DFT results

We ran transition-state theory on rev-vdW-DF2//r2SCAN+rVV10 on the reaction Si3H8(g) → Si2H5* + SiH3* (dissociative adsorption) at two neighbouring atoms of a step's edge (bare Si and bare Si) on otherwise H-terminated Si(001)-(2×1) with nonrebonded SB steps (4.73 nm² slab cell) (remark: r2SCAN+rVV10 missed its lab check on barriers; a spin crossing wasn't calculated) and found that its log10(k/s⁻¹) from the adsorbed state at 800 °C is 10.0 and its log10(k/s⁻¹) from the adsorbed state at 1000 °C is 10.3.

We ran transition-state theory on rev-vdW-DF2//r2SCAN+rVV10 on the reaction O-H* + HfCl4 → O-HfCl3* + HCl (first ligand exchange) on α-quartz SiO2(10-10) with 7.6 vicinal silanols per nm² (1.31 nm² slab cell) (remark: r2SCAN+rVV10 missed its lab check on barriers; a lower path may exist) and found that its log10(k/s⁻¹) from the adsorbed state at 300 °C is 7.9 and its log10(k/s⁻¹) from the adsorbed state at 400 °C is 8.7.

We ran transition-state theory on HSE06-D3(BJ)//r2SCAN+rVV10 on the reaction H* + H* → H2(g) (recombinative desorption) at the two atoms of one dimer (Ge-H and Ge-H) on otherwise clean Si(001)-2×1, with its top three layers of Ge (2.36 nm² slab cell) (remark: r2SCAN+rVV10 missed its lab check on barriers; a higher saddle may lie on the way; other bonds change too; the surface rearranged as it relaxed) and found that its base-10 logarithm of the barrier-crossing rate constant in s⁻¹ at 400 °C is -0.6, its base-10 logarithm of the barrier-crossing rate constant in s⁻¹ at 600 °C is 2.7, its base-10 logarithm of the barrier-crossing rate constant in s⁻¹ at 800 °C is 4.8 and its base-10 logarithm of the barrier-crossing rate constant in s⁻¹ at 1000 °C is 6.2.